Calculated properties

crystal & space group & case & functional & result \\
\hline
GeSi$_3$O$_8$ & C2 & uniaxial strain ∥ [010]: +0.8% & r2SCAN meta-GGA & m$_e$* 0.58 m_e \\
Sr$_2$PbTiO$_6$ & I4/m & - & DFT (PBEsol) & ΔE$_f$ -2.5 eV per atom \\
Al2TeSe & R3m & - & HSE06@PBE & calculated band-gap energy 1.6 eV \\
Sr$_2$FeNiO$_6$ & P4/mmm & applied [001]–[100] shear of +2.25% & MACE-MPA-0 (machine-learned potential) & energy relative to the unstrained structure 1.487 meV per atom; shear stress 1.765 GPa \\
Ag$_5$CuSn$_2$ & Pm & uniaxial strain ∥ [001]: +0.5% & DFT (PBEsol) & volume per atom 18 Å3/atom \\
Fe$_2$PtNi & C2/m & - & DFT (PBEsol) & density of states within about 0.2 eV of the Fermi energy 0.855 states/eV per atom; ⟨v$_F$⟩ 3.137 10⁵ m/s; spin polarization P close to the Fermi level -58.39 %; maximum site-projected spin moment 2.789 μB \\
HfZrC$_2$ & P4/mmm & uniaxial strain ∥ [001]: -0.5% & DFT (PBE) & lattice constant a 3.313 Å; unit-cell parameter c 4.656 Å; D$_{calc}$ 9.544 g/cm^3; ⟨d$_{NN}$⟩ 2.328 Å; min. Hf–1NN distance 2.328 Å; maximum first-shell bond length around hafnium 2.343 Å \\
ZrSi$_2$ & Fddd & (001) biaxial strain, ε = +3% & DFT (PBEsol) & density of states within about 0.2 eV of the Fermi energy 0.346 states/eV per atom; energy relative to the unstrained structure 25.75 meV per atom; ⟨σ$_∥$⟩ (tension positive) 7.793 GPa \\